- the transition state of the gas-phase protolysis SiH2I2 + (CH3)2NNH2 → SiH2INHN(CH3)2 + HI, singlet path: ωB97X-D3(BJ) r(Si–I) for the bond being broken 3.77 Å, breaking-bond Si-I MBO 0.06, r(H–N) for the bond being broken 1.40 Å, breaking-bond H-N MBO 0.29, interatomic distance R(Si-N) of the incipient bond 1.77 Å, Mayer's bond order for the nascent silicon-nitrogen bond 1.00
- prereaction complex for the insertion SiH2I2(g) + SiHCl(g) → SiH2ISiHClI(g), multiplicity: singlet: ωB97X-D3(BJ) Si-I bond length (bond that breaks during the reaction) 2.44 Å, Si-I Mayer bond order (bond broken by the reaction) 1.02, Si–Si distance (bond formed in the reaction) 3.53 Å, Mayer bond index for the Si-Si bond formed by the reaction 0.07, r(Si–I) for the bond made in the reaction 2.81 Å, MBO(Si–I) for the bond formed during the reaction 0.49